DFT results

When NaCl-type MnN is calculated with GGA-PBE, the crystallographic density D_x is 6.41 g/cm³, the energy relative to competing phases is 81 meV/atom, the atomisation energy per atom is 4.81 eV per atom and the density of states at the Fermi level is 0.37 per eV per atom.
We ran r²SCAN on Lu2CuPS2 [R3m] and found that its crystallographic density D_x is 7.05 g/cm³, its energy relative to competing phases is 86 meV/atom and its atomisation energy per atom is 5.27 eV per atom.
We ran r²SCAN on LaSbOSe2 [#31] and found that its crystallographic density D_x is 5.77 g/cm³, its energy relative to competing phases is -28 meV/atom and its atomisation energy per atom is 4.74 eV per atom.
We ran r²SCAN on Ho2S3 [#182] and found that its crystallographic density D_x is 5.69 g/cm³ and its energy relative to competing phases is 136 meV/atom. In the lab, Ho2S3 (monoclinic, P21/m) shows a density of 5.92 g/cm³.